- cubic SnTe(100)/tetragonal K₂MgH₄(001) stack: r2SCAN+rVV10 work of separation 0.276 J/m², shortest distance across 3.22 Å, interface dipole 0.966 eV
- monoclinic Al₂O₃(100)/CrVO4-type InVO₄(011) stack: r2SCAN+rVV10 work of separation 0.478 J/m², shortest distance across 2.04 Å, interface dipole 0.922 eV
- cubic KMgF₃(110)/tetragonal SnO₂(100) stack: r2SCAN+rVV10 work of separation 1.51 J/m², shortest distance across 2.07 Å, interface dipole -1.14 eV
- rhombohedral Sb₂Te₃(0001)/orthorhombic Ag₅SbS₄(110) stack: r2SCAN+rVV10 work of separation 0.268 J/m², shortest distance across 2.96 Å, interface dipole -0.211 eV